Formula	Symmetry	System	Functional	Remark	Ionization potential [eV]
CsHg2GaSe4	-	(001) film, about 9 Å thick (on the ordered crystal's own axes)	HISS	-	6.47
In₂Ga₂BAs₅ (100)	I4̄m2	7.9 Å thick layer	HISS	-	5.10
SrZnOTe (112̄0)	P6₃mc	8.3 Å thick layer	N12	-	4.57
Mg₂MnGaN₄ (010)	Pmn2₁	11.4 Å thick layer	MS1	-	3.59
rhombohedral CrCl3	R-3	sheet, 1 layer	r²SCAN+rVV10	-	7.42
CdZn₂S₂Se (101̄0)	P6₃mc	6.8 Å thick layer	PBEsol	-	5.79
CdHg3Te4	R3m	(11-20) surface, 4.6 Å film	HSE06	-	5.53
Cd₂SnBr₆	C2/m	2D sheet, 2 layers thick	optB86b-vdW	-	6.45
AsP	P21/m	sheet, 1 layer	rVV10	-	5.58
MnTa₂F₁₂	-	neutral F vacancy defect (VF) (site 6 of 6) in a sheet, periodic cell with 30 atoms	HSE06	-	6.53
KCaSbI₆ (112̄0)	P312	7.8 Å thick layer	PBEsol	-	6.14
YIr₂O₆ (112̄0)	P3̄1m	10.4 Å thick layer	r²SCAN	not the ground state; doubtful: the cells may differ in a second way, such as a distortion that only some of them made, so their differences needn't come from the stated change	5.53